Relaxed structures from a DFT study of Hf on Si's site at the 30° Shockley partial in Si (Fd-3m)

They can include metastable forms and reference structures, such as a clean host or a free molecule. Learned potentials proposed many of the starting structures, and made any amorphous part.

The defect in the dipole's cell (HfSi575), relaxed in r2SCAN:
576
Lattice="20.5541 -18.8822 0.9265 19.5229 18.8822 -0.7957 0 0 15.3992" pbc="T T T"
Si 11.993 9.023 -0.309
Si 27.566 9.825 -0.272
Si 25.377 6.679 -0.178
Si 25.359 9.026 -0.188
Si 14.233 9.806 -0.198
Si 14.26 12.173 -0.177
Si 16.549 3.53 -0.083
Si 23.222 3.532 -0.071
Si 16.499 5.886 -0.148
Si 23.17 5.885 -0.126
Si 18.724 6.667 -0.122
Si 18.706 9.023 -0.137
Si 20.929 9.807 -0.135
Si 20.939 12.163 -0.107
Si 16.501 12.951 -0.115
Si 23.157 12.951 -0.135
Si 23.193 15.307 -0.069
Si 21.015 2.741 -0.044
Si 16.561 15.311 -0.044
Si 18.802 16.106 -0.02
Si 12.379 -0.412 0.141
Si 18.913 -0.398 0.083
Si 14.55 0.387 0.07
Si 21.118 0.387 0.063
Si 27.733 0.475 0.068
Si 12.422 -2.779 0.265
Si 25.753 -2.75 0.275
Si 28.083 -6.679 0.421
Si 10.287 -6.035 0.431
Si 10.284 -3.727 0.434
Si 8.047 -6.725 0.55
Si 30.345 -5.934 0.573
Si 30.375 -3.582 0.571
Si 5.877 -2.772 0.667
Si 32.615 -2.74 0.844
Si 5.953 -0.392 0.845
Si 3.789 0.409 0.934
Si 39.551 -0.408 1.058
Si 37.359 0.396 1.104
Si 4.063 2.763 1.16
Si 6.331 3.526 1.243
Si 32.805 -0.385 1.257
Si 6.375 5.889 1.322
Si 33.109 3.608 1.421
Si 33.13 5.947 1.47
Si 8.624 6.639 1.525
Si 30.9 2.868 1.632
Si 28.697 6.717 1.596
Si 28.687 9.056 1.623
Si 10.885 9.798 1.609
Si 9.186 -0.625 1.714
Si 10.949 2.692 1.682
Si 13.136 5.876 1.686
Si 26.492 5.924 1.746
Si 15.358 9.026 1.74
Si 24.25 9.805 1.747
Si 13.173 3.513 1.765
Si 26.525 3.58 1.803
Si 19.84 5.881 1.812
Si 15.367 6.665 1.762
Si 22.056 6.666 1.8
Si 22.036 9.019 1.786
Si 17.589 9.808 1.784
Si 17.608 12.167 1.812
Si 24.252 12.152 1.772
Si 19.837 12.953 1.827
Si 17.677 2.743 1.865
Si 24.339 2.748 1.857
Si 19.893 3.526 1.87
Si 19.889 15.31 1.897
Si 22.113 16.108 1.879
Si 15.595 -0.402 2.043
Si 22.242 -0.403 1.996
Si 28.814 -0.39 1.981
Si 11.245 0.366 2.037
Si 17.8 0.39 2.006
Si 24.435 0.39 1.969
Si 17.963 -16.117 2.085
Si 20.188 -15.32 2.072
Si 20.238 -12.963 2.147
Si 20.174 -3.538 2.119
Si 15.725 -2.755 2.13
Si 22.39 -2.755 2.129
Si 15.819 -12.158 2.197
Si 22.468 -12.18 2.167
Si 15.819 -9.809 2.225
Si 22.484 -9.821 2.199
Si 18.035 -9.028 2.191
Si 24.716 -9.044 2.25
Si 18.012 -6.675 2.181
Si 24.705 -6.683 2.231
Si 13.57 -5.905 2.24
Si 20.229 -5.892 2.174
Si 13.527 -3.553 2.192
Si 26.897 -3.536 2.239
Si 11.386 -9.063 2.342
Si 26.937 -5.899 2.316
Si 9.169 -2.884 2.325
Si 29.122 -2.721 2.338
Si 30.88 0.61 2.254
Si 29.2 -9.863 2.414
Si 11.374 -6.726 2.367
Si 31.47 -6.719 2.515
Si 6.941 -5.954 2.494
Si 6.96 -3.616 2.542
Si 33.707 -5.921 2.673
Si 33.758 -3.554 2.749
Si 7.257 0.364 2.694
Si 36.021 -2.779 2.819
Si 2.72 -0.406 2.852
Si 0.531 0.399 2.9
Si 36.287 -0.42 3.022
Si 34.12 0.381 3.103
Si 7.477 2.704 3.151
Si 34.196 2.763 3.293
Si 32.024 6.718 3.414
Si 9.747 3.428 3.54
Si 29.786 3.717 3.522
Si 9.752 5.818 3.484
Si 29.784 6.026 3.531
Si 11.992 6.631 3.592
Si 12.001 9.005 3.557
Si 27.578 9.816 3.574
Si 14.316 2.734 3.731
Si 27.647 2.769 3.708
Si 16.493 5.882 3.703
Si 23.176 5.887 3.724
Si 18.718 6.665 3.729
Si 25.382 6.694 3.676
Si 18.705 9.022 3.712
Si 25.362 9.039 3.665
Si 14.235 9.804 3.657
Si 20.928 9.808 3.714
Si 14.261 12.173 3.683
Si 20.945 12.165 3.741
Si 16.5 12.95 3.743
Si 23.166 12.955 3.712
Si 21.019 2.743 3.806
Si 16.541 3.524 3.77
Si 23.226 3.532 3.779
Si 16.556 15.309 3.817
Si 23.215 15.312 3.775
Si 18.793 16.105 3.837
Si 18.942 -0.397 3.928
Si 25.516 -0.401 3.926
Si 21.141 0.39 3.914
Si 27.691 0.396 3.867
Si 21.276 -16.115 3.989
Si 16.881 -15.315 4.033
Si 23.518 -15.322 4.018
Si 19.053 -2.751 4.033
Si 12.224 -0.43 4.047
Si 14.437 0.384 3.95
Si 16.915 -12.959 4.103
Si 23.575 -12.963 4.095
Si 19.135 -12.173 4.08
Si 19.143 -9.816 4.112
Si 21.367 -9.034 4.12
Si 21.348 -6.678 4.108
Si 16.901 -5.893 4.106
Si 23.573 -5.9 4.14
Si 16.846 -3.541 4.055
Si 23.521 -3.543 4.077
Si 12.415 -2.775 4.122
Si 25.741 -2.748 4.123
Si 25.817 -12.19 4.163
Si 12.506 -9.833 4.238
Si 25.842 -9.822 4.188
Si 14.711 -9.029 4.16
Si 14.691 -6.68 4.154
Si 28.083 -9.045 4.309
Si 28.093 -6.666 4.266
Si 10.244 -5.913 4.288
Si 10.224 -3.553 4.297
Si 30.345 -3.462 4.319
Si 8.044 -6.721 4.401
Si 30.333 -5.853 4.371
Si 5.918 -2.791 4.509
Si 6.135 -0.43 4.632
Si 32.633 -2.739 4.662
Si 3.929 0.392 4.737
Si 30.936 0.611 4.715
Si 39.502 -0.408 4.942
Si 32.991 -0.405 5.005
Si 37.312 0.397 4.998
Si 4.084 2.756 4.999
Si 6.346 3.519 5.077
Si 33.134 3.615 5.24
Si 6.385 5.887 5.162
Si 33.139 5.952 5.314
Si 30.932 2.87 5.35
Si 8.631 6.643 5.369
Si 10.876 9.837 5.443
Si 10.921 2.677 5.548
Si 13.13 5.858 5.545
Si 28.689 6.735 5.489
Si 28.683 9.069 5.494
Si 13.159 3.493 5.623
Si 26.536 3.552 5.632
Si 26.494 5.907 5.588
Si 15.362 6.656 5.614
Si 22.056 6.667 5.647
Si 15.358 9.019 5.592
Si 22.034 9.019 5.635
Si 17.59 9.802 5.635
Si 24.246 9.811 5.597
Si 24.246 12.156 5.627
Si 28.992 -0.358 5.701
Si 17.68 2.744 5.713
Si 24.34 2.748 5.71
Si 19.894 3.529 5.719
Si 19.841 5.883 5.66
Si 17.614 12.162 5.661
Si 19.843 12.952 5.675
Si 19.898 15.309 5.741
Si 22.125 16.109 5.72
Si 17.817 0.392 5.831
Si 24.435 0.393 5.843
Si 17.957 -16.116 5.942
Si 20.184 -15.317 5.928
Si 15.625 -0.402 5.85
Si 22.24 -0.401 5.863
Si 20.236 -12.96 5.999
Si 15.826 -12.153 6.042
Si 22.466 -12.173 6.019
Si 22.487 -9.813 6.049
Si 18.038 -9.025 6.042
Si 18.013 -6.672 6.034
Si 20.23 -5.891 6.026
Si 13.533 -3.556 6.041
Si 20.173 -3.537 5.971
Si 15.73 -2.755 5.972
Si 22.389 -2.754 5.981
Si 11.089 0.346 5.989
Si 15.822 -9.805 6.075
Si 24.721 -9.034 6.101
Si 24.715 -6.67 6.079
Si 13.575 -5.907 6.083
Si 26.919 -3.511 6.08
Si 11.386 -9.065 6.167
Si 11.378 -6.729 6.168
Si 26.951 -5.879 6.159
Si 29.157 -2.689 6.164
Si 29.202 -9.856 6.261
Si 31.448 -6.661 6.337
Si 6.935 -5.956 6.349
Si 9.143 -2.873 6.303
Si 6.942 -3.62 6.421
Si 33.695 -5.904 6.523
Si 33.738 -3.536 6.602
Si 2.785 -0.404 6.648
Si 7.091 0.394 6.648
Si 36.001 -2.768 6.673
Si 0.595 0.4 6.707
Si 36.183 -0.404 6.908
Si 9.141 -0.621 6.96
Si 33.987 0.423 6.998
Si 7.448 2.723 7.021
Si 34.166 2.787 7.149
Si 29.838 3.576 7.338
Si 9.745 5.827 7.337
Si 32.03 6.722 7.261
Si 9.732 3.44 7.395
Si 29.824 5.929 7.365
Si 11.984 6.644 7.436
Si 11.994 9.024 7.392
Si 27.564 9.83 7.427
Si 27.657 2.775 7.547
Si 25.374 6.687 7.512
Si 25.357 9.032 7.508
Si 14.233 9.807 7.502
Si 14.26 12.174 7.524
Si 27.846 0.425 7.618
Si 14.331 2.731 7.58
Si 16.549 3.53 7.619
Si 23.222 3.532 7.627
Si 16.499 5.886 7.554
Si 23.169 5.885 7.573
Si 18.724 6.667 7.58
Si 18.707 9.024 7.565
Si 20.929 9.808 7.566
Si 20.939 12.164 7.595
Si 16.502 12.951 7.585
Si 23.157 12.954 7.568
Si 23.193 15.309 7.633
Si 25.633 -0.39 7.738
Si 21.015 2.742 7.655
Si 16.563 15.31 7.656
Si 18.805 16.107 7.679
Si 21.291 -16.114 7.832
Si 12.377 -0.412 7.842
Si 18.908 -0.398 7.785
Si 14.549 0.386 7.772
Si 21.11 0.387 7.765
Si 16.867 -15.314 7.887
Si 23.531 -15.322 7.858
Si 23.582 -12.963 7.938
Si 19.133 -12.171 7.932
Si 16.841 -3.537 7.907
Si 23.534 -3.533 7.923
Si 19.049 -2.751 7.885
Si 16.911 -12.956 7.954
Si 25.824 -12.193 8.007
Si 19.147 -9.814 7.962
Si 25.846 -9.823 8.035
Si 14.707 -9.03 8.01
Si 21.371 -9.03 7.97
Si 14.682 -6.681 8.006
Si 21.356 -6.673 7.956
Si 16.893 -5.89 7.957
Si 23.582 -5.891 7.987
Si 12.421 -2.779 7.965
Si 25.759 -2.74 7.965
Si 12.494 -9.815 8.087
Si 28.091 -6.658 8.115
Si 10.287 -6.034 8.131
Si 10.283 -3.726 8.133
Si 28.085 -9.04 8.157
Si 8.047 -6.722 8.25
Si 30.327 -5.835 8.223
Si 30.335 -3.44 8.176
Si 5.878 -2.772 8.368
Si 32.612 -2.718 8.525
Si 5.952 -0.391 8.546
Si 3.788 0.41 8.636
Si 39.57 -0.408 8.752
Si 37.387 0.399 8.793
Si 32.874 -0.374 8.922
Si 4.064 2.764 8.859
Si 6.332 3.529 8.943
Si 6.376 5.894 9.02
Si 33.126 3.62 9.115
Si 33.139 5.957 9.167
Si 8.625 6.646 9.223
Si 30.908 2.922 9.294
Si 28.697 6.729 9.295
Si 28.687 9.064 9.323
Si 10.877 9.835 9.289
Si 9.184 -0.625 9.415
Si 10.949 2.692 9.383
Si 13.136 5.876 9.386
Si 26.495 5.923 9.422
Si 15.357 9.028 9.441
Si 24.251 9.803 9.447
Si 13.173 3.513 9.466
Si 26.534 3.578 9.464
Si 19.841 5.881 9.513
Si 15.366 6.666 9.462
Si 22.058 6.666 9.5
Si 22.037 9.018 9.487
Si 17.589 9.809 9.486
Si 17.607 12.169 9.514
Si 24.253 12.151 9.472
Si 19.836 12.954 9.528
Si 28.851 -0.35 9.61
Si 24.467 0.391 9.644
Si 17.679 2.743 9.566
Si 24.347 2.748 9.551
Si 19.895 3.526 9.57
Si 19.887 15.311 9.598
Si 22.112 16.109 9.581
Si 15.596 -0.402 9.745
Si 22.264 -0.398 9.679
Si 11.244 0.366 9.738
Si 17.8 0.39 9.708
Si 17.968 -16.114 9.783
Si 20.192 -15.317 9.771
Si 20.241 -12.96 9.845
Si 20.182 -3.534 9.819
Si 15.726 -2.755 9.83
Si 22.4 -2.75 9.829
Si 30.937 0.652 9.795
Si 15.826 -12.15 9.895
Si 22.471 -12.176 9.866
Si 15.824 -9.803 9.924
Si 22.488 -9.816 9.898
Si 18.04 -9.023 9.89
Si 24.721 -9.037 9.948
Si 18.017 -6.671 9.879
Si 24.712 -6.673 9.929
Si 13.57 -5.904 9.94
Si 20.234 -5.888 9.873
Si 13.527 -3.552 9.892
Si 26.91 -3.517 9.932
Si 11.388 -9.061 10.041
Si 26.944 -5.883 10.011
Si 9.169 -2.884 10.025
Si 29.129 -2.677 10.027
Si 29.201 -9.853 10.11
Si 11.375 -6.724 10.067
Si 31.452 -6.664 10.179
Si 6.942 -5.955 10.196
Si 6.96 -3.617 10.243
Si 33.701 -5.906 10.365
Si 33.747 -3.541 10.439
Si 7.255 0.365 10.395
Si 36.018 -2.774 10.513
Si 2.718 -0.405 10.555
Si 0.528 0.4 10.604
Si 36.324 -0.421 10.706
Si 34.169 0.385 10.782
Si 7.476 2.705 10.851
Si 34.199 2.765 10.995
Si 32.031 6.723 11.113
Si 9.746 3.431 11.238
Si 29.791 3.729 11.207
Si 9.752 5.822 11.181
Si 29.79 6.035 11.227
Si 11.994 9.024 11.24
Si 11.988 6.644 11.284
Si 27.581 9.812 11.279
Si 14.317 2.734 11.431
Si 27.637 2.826 11.385
Si 16.494 5.882 11.403
Si 23.18 5.885 11.422
Si 18.719 6.665 11.429
Si 25.389 6.681 11.367
Si 18.705 9.022 11.412
Si 25.366 9.03 11.361
Si 14.231 9.812 11.354
Si 20.929 9.808 11.414
Si 14.252 12.181 11.378
Si 20.944 12.165 11.441
Si 16.494 12.954 11.441
Si 23.166 12.953 11.413
Si 27.694 0.482 11.462
Si 21.025 2.742 11.503
Si 16.542 3.524 11.47
Si 23.233 3.53 11.475
Si 16.548 15.314 11.516
Si 23.215 15.31 11.476
Si 18.788 16.107 11.536
Si 18.954 -0.396 11.623
Si 25.541 -0.386 11.606
Si 21.157 0.389 11.603
Si 21.275 -16.114 11.689
Si 16.882 -15.312 11.731
Si 23.518 -15.321 11.718
Si 19.058 -2.749 11.732
Si 12.225 -0.43 11.747
Si 14.437 0.384 11.651
Si 16.919 -12.955 11.801
Si 23.575 -12.962 11.794
Si 19.138 -12.17 11.779
Si 19.146 -9.813 11.811
Si 21.37 -9.032 11.819
Si 21.352 -6.674 11.806
Si 16.904 -5.891 11.805
Si 23.578 -5.896 11.839
Si 16.85 -3.539 11.754
Si 23.536 -3.536 11.779
Si 12.415 -2.775 11.822
Si 25.761 -2.736 11.82
Si 25.818 -12.188 11.862
Si 12.51 -9.83 11.937
Si 25.843 -9.821 11.887
Si 14.715 -9.025 11.859
Si 14.693 -6.677 11.853
Si 28.085 -9.04 12.007
Si 28.09 -6.658 11.963
Si 10.244 -5.914 11.989
Si 10.225 -3.554 11.997
Si 30.344 -3.435 12.031
Si 8.045 -6.724 12.103
Si 30.329 -5.835 12.06
Si 5.918 -2.791 12.21
Si 31.068 0.697 12.176
Si 6.132 -0.43 12.333
Si 32.637 -2.727 12.361
Si 3.925 0.392 12.44
Si 39.493 -0.407 12.649
Si 33.035 -0.395 12.677
Si 37.299 0.396 12.707
Si 4.082 2.756 12.699
Si 6.345 3.519 12.776
Si 33.139 3.628 12.945
Si 6.384 5.887 12.862
Si 30.941 2.88 13.034
Si 33.146 5.962 13.015
Si 8.63 6.643 13.068
Si 10.875 9.837 13.136
Si 10.921 2.679 13.247
Si 13.127 5.864 13.238
Si 28.696 6.72 13.195
Si 28.688 9.057 13.198
Si 13.158 3.498 13.319
Si 26.534 3.557 13.336
Si 26.495 5.907 13.291
Si 15.36 6.658 13.312
Si 22.06 6.665 13.345
Si 15.355 9.021 13.288
Si 22.036 9.017 13.334
Si 17.588 9.804 13.334
Si 24.25 9.802 13.296
Si 24.248 12.149 13.326
Si 17.683 2.744 13.411
Si 24.341 2.748 13.41
Si 19.898 3.527 13.416
Si 19.843 5.881 13.359
Si 17.611 12.163 13.359
Si 19.84 12.952 13.374
Si 19.895 15.31 13.44
Si 22.122 16.108 13.42
Si 15.63 -0.402 13.548
Hf 29.125 -0.44 13.459
Si 17.825 0.392 13.527
Si 24.449 0.394 13.532
Si 17.951 -16.117 13.642
Si 20.179 -15.32 13.628
Si 22.252 -0.399 13.556
Si 20.231 -12.964 13.699
Si 22.461 -12.18 13.719
Si 15.832 -12.147 13.741
Si 22.479 -9.823 13.748
Si 18.041 -9.022 13.742
Si 18.015 -6.67 13.733
Si 20.232 -5.889 13.725
Si 13.534 -3.556 13.74
Si 20.178 -3.535 13.67
Si 15.731 -2.755 13.671
Si 22.394 -2.752 13.68
Si 11.089 0.347 13.687
Si 15.826 -9.801 13.774
Si 24.712 -9.05 13.801
Si 24.699 -6.693 13.78
Si 13.575 -5.908 13.783
Si 26.901 -3.55 13.792
Si 11.387 -9.067 13.867
Si 11.378 -6.731 13.868
Si 26.928 -5.91 13.86
Si 29.201 -9.856 13.958
Si 31.445 -6.662 14.033
Si 29.191 -2.96 14.017
Si 9.143 -2.874 14.003
Si 6.935 -5.958 14.05
Si 6.943 -3.621 14.121
Si 33.691 -5.903 14.224
Si 33.734 -3.534 14.303
Si 7.092 0.394 14.347
Si 35.994 -2.765 14.375
Si 2.778 -0.405 14.351
Si 0.586 0.398 14.413
Si 36.148 -0.399 14.619
Si 9.142 -0.622 14.658
Si 33.938 0.425 14.719
Si 7.448 2.723 14.72
Si 34.156 2.787 14.855
Si 9.745 5.827 15.035
Si 32.027 6.716 14.962
Si 9.732 3.439 15.094
Si 29.84 3.528 15.058
Si 29.83 5.896 15.072
Si 11.984 6.644 15.133
Si 14.33 2.734 15.277
Si 27.631 2.807 15.281
Si 21.287 -16.117 15.532
Si 25.573 -0.4 15.471
Si 16.86 -15.318 15.587
Si 23.527 -15.326 15.558
Si 23.578 -12.968 15.638
Si 19.13 -12.175 15.632
Si 16.841 -3.538 15.606
Si 23.529 -3.54 15.625
Si 19.049 -2.751 15.582
Si 16.907 -12.96 15.655
Si 25.82 -12.201 15.708
Si 19.143 -9.818 15.663
Si 25.84 -9.834 15.736
Si 14.706 -9.033 15.71
Si 21.367 -9.035 15.67
Si 14.681 -6.683 15.706
Si 21.351 -6.677 15.657
Si 16.892 -5.892 15.657
Si 23.576 -5.899 15.689
Si 12.492 -9.819 15.788
Si 28.078 -9.056 15.858
